We ran r2SCAN+rVV10 on one W atom on a free-standing graphene membrane from which one C atom has been removed (in its adsorbed configuration) (remark: this method missed its lab check) and found that its atom-to-midplane distance of the sheet is 1.41 angstrom. When the surface reaction SiClI(a) → SiI(a) + Cl(a) on the Si termination of TiSi(210) (unit cell axes b < c < a) is calculated with optB88-vdW//rev-vdW-DF2 (remark: the same calculation in rev-vdW-DF2 missed its lab check), the transition-state energy relative to the adsorbed reactant is 0.16 eV.